DFT results

Na₂Ge₃P₃ [#2], point defect Ca_Na (12-fold site), 1 out of 8 by r²SCAN -> lattice constant a 3.625 Å, lattice constant b 8.903 Å, lattice constant c 11.41 Å, mean distance from the doped site to its 12 nearest neighbours 3.352 Å, change in volume per atom -0.335 %
InSn2 [I4/mmm], (001) surface, 14.7 Å film by LDA+SOC (remark: doubtful: it includes the strain energy of another functional's geometry) -> surface energy 0.5 J/m2
intermetallic Ca₂AgCu₂ [#15], (1 0 0) surface plane, 14.2 Å thick film by GGA-PBEsol -> surface energy 0.9 J/m2
Ga₆AlAs₄Sb₃ [#8], point defect Ga_As (q = 0) (site 1 of 4), 42-atom simulation cell by LDA (remark: doubtful) -> net spin moment of the cell 0.000 μB
SrLaBiZrO₆ [#146] by r²SCAN -> volume 16 Å³/atom
Nb₂CuC MAX phase, point defect V_Cu (q = 0), 32-atom cell, μ_i = μ_i(pure element) by HSE (remark: doubtful: it includes the strain energy of another functional's geometry) -> formation energy 1.3 eV
cobalt aluminum silicide Co₂AlSi₂ [#164] by LDA -> density of states within about 0.4 eV of the Fermi level 0.333 states/eV per atom
scandium sulfide ScS [#194], (101̄0) surface plane, 6.1 Å thick film by SCAN+rVV10 -> work function 3.7 eV
cadmium manganese bromide CdMn₂Br₆ [#162], isolated sheet, 1L nanosheet by HISS -> ionization potential 7.9 eV
Na₂ZnGe₂Se₆ [#69] by HSE -> lattice constant a 11.21 Å, lattice constant b 11.21 Å, lattice constant c 18.95 Å
intermetallic Fe₄ZnGa [#12], (1 0 0) surface plane, 10.5 Å thick film by HISS -> calculated band gap 0.0 eV
intermetallic Fe₅Co₃Pd₂ [#123], (1 0 1) surface plane, 10.8 Å thick film by HSE (remark: doubtful: the result may have an error that comes from the set-up or the analysis) -> largest spin moment on one atom 3.444 μB